Calculated properties

When a neutral W vacancy (site 2 of 4) in W4Se7Te [P3m1] (36-atom cell) is calculated with PBE+D3(BJ), the calculated highest occupied to lowest unoccupied eigenvalue gap is 0.000 eV.
We ran r2SCAN on Hf<sub>2</sub>ZrTiSi<sub>4</sub> [Pm, No. 6] and found that its DOS within ~0.4 eV of E<sub>F</sub> is 0.303 states/eV per atom.
We ran r2SCAN on Si<sub>P</sub> in In<sub>3</sub>P<sub>2</sub>As [P-3m1, No. 164] (1/8 substitution) and found that its substitution energy E<sub>sub</sub> is 1.28 eV.
We ran PBEsol on a neutral Cu vacancy (4-fold site) in Cu2O [R-3m] (24-atom cell, O-rich) and found that its E<sub>f</sub> is -0.04 eV.